Simulation summary

At the r2SCAN, static, by perturbation theory level, Ag2ZnIn2S5 in C2221 shows a powder average of the second-order non-linear coefficient d at zero frequency of 12.51 pm/V and a largest zero-frequency second-harmonic coefficient d for co-polarized fields of 17.10 pm/V.